Simulation summary

H-terminated Ge(111) (one H per surface Ge atom), etch step (*Ge)SiBr3 + HBr(g) → *GeH + SiBr4(g) (HBr breaking the last Si-Ge back bond), 1.25 nm² cell / r2SCAN+rVV10 / zero-point correction to the adsorption energy before reaction: 0.02 eV / zero-point correction to the reaction energy (from the separated reactants to the separated products): 0.05 eV
(0001) face of beta-Si3N4 bearing 6.0 chlorine atoms and 6.0 NH groups per square nanometer, etch step (*N)2SiCl2 + HCl(g) → (*N)SiCl3 + *NH (HCl breaking the Si-N back bond; once the site has reacted with 1 HCl; the site also has a dative bond to *NH2), 1.50 nm² cell / r2SCAN+rVV10 / zero-point correction to the adsorption energy before reaction: 0 eV
otherwise uncovered (10-10) surface of GaN, reaction Ga(CH3)3(g) + NH2* → NH(Ga(CH3)2)* + CH4(g) (exchange with a surface group; the two bonds swap partners) at a surface Ga atom, a neighbouring N bears H, 1.32 nm² cell / r2SCAN+rVV10 / zero-point correction to the adsorption energy before reaction: 0.09 eV / zero-point correction to the reaction energy (from the separated reactants to the separated products): -0.01 eV
α-cristobalite SiO2(101) with 4.9 single silanols per nm², reaction O-SiH2(NEt2)* + H2O2 → O-SiH2(OOH)* + HNEt2 (co-reactant's ligand exchange; following O-H* + SiH2(NEt2)2 → O-SiH2(NEt2)* + HNEt2; the grafted Si is bonded to one O of the surface), 1.63 nm² cell / r2SCAN+rVV10 / zero-point correction to the adsorption energy before reaction: 0.08 eV